Compound	Case	Method	Remark	Result
bare β-Si3N4(0001)	C atom (bonded to 3 H and C; one of 4 alike) of intact adsorbed Hf(NEtMe)4, coverage 0.67 per nm²	HSE06 ΔSCF on r2SCAN+rVV10 geometries	its lab check passed, but had no case like this; the surface is metastable, as it has a lower form; partly dissociated, with a bond stretched by over 18%	C 1s binding energy (referenced to the vacuum level of the adsorbate-free surface, calibrated to one measured line) 290.44 eV
clean Cu2O(111)	C atom (bonded to 3 H and C) of intact adsorbed acetic acid, adsorbed at a surface density of 0.81 × 10¹⁴ per cm²	PBEsol ΔSCF on r2SCAN+rVV10 geometries	its lab check passed, but had no case like this; another termination may be more stable; the surface is metastable, as it has a lower form; includes a rearrangement of the slab; less sure, as electrons probably drifted into a level that the hole pulls down	C 1s binding energy (referenced to the vacuum level of the adsorbate-free surface, calibrated to one measured line) 291.08 eV
clean TiN(100)	C atom (in C2H5; bonded to 3 H and C) of the adsorbed product of the step AlEt3 → AlEt2* + Et*, adsorbed at a surface density of 0.86 × 10¹⁴ per cm²	PBEsol ΔSCF on r2SCAN+rVV10 geometries	its lab check passed, but had no case like this; the product may have lower forms	C 1s core-level binding energy relative to E_F (calibrated against one experimental peak) 284.91 eV
bare (110)-oriented surface of rutile-structured TiO2	C atom (in C2H6Al; bonded to 3 H and Al; C-Al 1.98 Å) of the adsorbed product of the step AlMe3 → AlMe2* + Me*, adsorbed at a surface density of 0.87 × 10¹⁴ per cm²	PBEsol ΔSCF on r2SCAN+rVV10 geometries	its lab check passed, but had no case like this; the product may have lower forms	C 1s binding energy (referenced to the vacuum level of the adsorbate-free surface, calibrated to one measured line) 288.75 eV
OH-terminated α-cristobalite SiO2(101) bearing 4.9 single Si–OH groups per square nanometer	C atom (in C5H5Ni; bonded to H, 2 C and Ni; one of 5 alike) of the adsorbed product of the step O-H* + NiCp2 → O-Ni(C5H5)* + CpH, adsorbed at a surface density of 0.61 × 10¹⁴ per cm²	HSE06 ΔSCF on r2SCAN+rVV10 geometries	its lab check passed, but had no case like this; the product may have lower forms	C 1s binding energy (referenced to the vacuum level of the adsorbate-free surface, calibrated to one measured line) 290.63 eV
clean Si(111) 2×2, adatom/rest-atom reconstructed	C atom (bonded to H and 2 C; C-C 1.34 to 1.48 Å; one of 2 alike) of intact adsorbed aniline, adsorbed at a surface density of 0.65 × 10¹⁴ per cm²	PBEsol ΔSCF on r2SCAN+rVV10 geometries	the real surface's full reconstruction is left out; less sure, as electrons probably drifted into a level that the hole pulls down	C 1s binding energy (referenced to the vacuum level of the adsorbate-free surface, calibrated to one measured line) 288.90 eV
hydroxyl-terminated monoclinic HfO2 (-111) (terminal OH: 2.3 nm⁻², bridging OH: 2.3 nm⁻², H2O: 2.3 nm⁻²)	C atom (bonded to 3 H and N; one of 8 alike) of intact adsorbed Hf(NMe2)4, adsorbed at a surface density of 0.76 × 10¹⁴ per cm²	PBEsol ΔSCF on r2SCAN+rVV10 geometries	its lab check passed, but had no case like this; at best metastable, as a reacted form is lower; a bond of the surface opens	C 1s binding energy (referenced to the vacuum level of the adsorbate-free surface, calibrated to one measured line) 290.00 eV
Ru(0001), with a full layer of H in fcc hollows	C atom (bonded to N and 3 C; one of 2 alike) of intact adsorbed SiH2(NHtBu)2, coverage 0.63 per nm²	PBEsol ΔSCF on r2SCAN+rVV10 geometries	its lab check passed, but had no case like this; at best metastable, as a reacted form is lower; a charge-transfer final state, so the main line may lie higher	C 1s core-level binding energy relative to E_F (calibrated against one experimental peak) 286.08 eV
a-Al2O3 functionalized with OH at 7.2 groups/nm²	C atom (bonded to 3 H and N; one of 6 alike) of intact adsorbed ZrCp(NMe2)3, adsorbed at a surface density of 0.45 × 10¹⁴ per cm²	PBEsol ΔSCF on r2SCAN+rVV10 geometries	its lab check passed, but had no case like this; one small patch, and a learned potential made the glass; the surface is metastable, as it has a lower form; at best metastable, as a reacted form is lower; a bond of the surface opens	C 1s binding energy (referenced to the vacuum level of the adsorbate-free surface, calibrated to one measured line) 290.79 eV
bare Ta(110) slab	C atom (bonded to 3 H and Si, and to Ta of the surface) of intact adsorbed SiMe3(NHSiMe3), adsorbed at a surface density of 0.81 × 10¹⁴ per cm²	RPBE ΔSCF on r2SCAN+rVV10 geometries	its lab check passed, but had no case like this	C 1s core-level binding energy relative to E_F (calibrated against one experimental peak) 284.07 eV
clean CoSi2(111) surface with Si–Co–Si trilayer termination	C atom (in CH3In; bonded to 3 H and In) of reacted InMe3 (split into CH3In (on Co and Si), CH3 (on Co and Si) and CH3 (on Si)), adsorbed at a surface density of 0.91 × 10¹⁴ per cm²	RPBE ΔSCF on r2SCAN+rVV10 geometries	its lab check passed, but had no case like this; other products may be lower	C 1s core-level binding energy relative to E_F (calibrated against one experimental peak) 283.68 eV
pristine (010) facet of β-phase Ga2O3	C atom (in C2H5; bonded to 3 H and C) of reacted GaEt3 (split into C4H10Ga (on O) and C2H5 (on Ga)), adsorbed at a surface density of 0.73 × 10¹⁴ per cm²	HSE06 ΔSCF on r2SCAN+rVV10 geometries	its lab check passed, but had no case like this; the surface is metastable, as it has a lower form; other products may be lower	C 1s binding energy (referenced to the vacuum level of the adsorbate-free surface, calibrated to one measured line) 290.53 eV